Relaxed structures from a DFT study of the aqueous cleavage of the Si-O bond of Si(CH3)(OH)2-OSiH3 (a cluster model of a low-k organosilicate) by H3PO4; no further explicit waters

They can include metastable forms and fragments. Learned potentials proposed many of the starting structures.

The reactants' complex (1 C, 11 H, 7 O, 1 P and 2 Si atoms, singlet), relaxed in B3LYP-D4 in a continuum of water:
22
pbc="F F F"
C -0.263 2.611 -1.83
Si -0.093 1.104 -0.796
O -1.364 0.048 -0.962
O -0.203 1.41 0.831
O 1.307 0.352 -1.134
Si 2.358 -0.908 -0.973
O 0.141 -2.148 1.408
P -1.23 -1.745 2.111
O -1.021 -0.298 2.697
O -1.712 -2.674 3.147
O -2.203 -1.658 0.883
H -0.253 2.345 -2.899
H -1.207 3.132 -1.607
H 0.574 3.303 -1.641
H -1.927 -1.019 0.16
H 0.392 2.067 1.225
H 1.699 -2.172 -1.372
H 3.509 -0.642 -1.867
H 2.828 -1.001 0.429
H 0.917 -2.164 1.996
H -0.702 0.383 2.035
H -1.549 -0.324 -1.839

The products' complex (1 C, 11 H, 7 O, 1 P and 2 Si atoms, singlet), relaxed in B3LYP-D4 in a continuum of water:
22
pbc="F F F"
C 1.685 -2.858 -0.901
Si 0.67 -1.637 0.006
O 0.076 -2.329 1.363
O 1.453 -0.22 0.347
O 0.4 2.195 -0.221
Si 0.15 3.309 0.994
O -2.979 -0.932 -1.787
P -1.898 -0.291 -1.019
O -2.183 -0.101 0.534
O -0.573 -1.125 -0.974
O -1.536 1.114 -1.612
H 1.099 -3.764 -1.121
H 2.043 -2.43 -1.85
H 2.561 -3.15 -0.299
H -0.472 -1.808 1.971
H 2.219 -0.226 0.942
H -0.475 2.661 2.172
H 1.436 3.927 1.398
H -0.755 4.329 0.423
H -0.801 1.602 -1.121
H -3.002 0.378 0.75
H 0.882 1.357 0.006
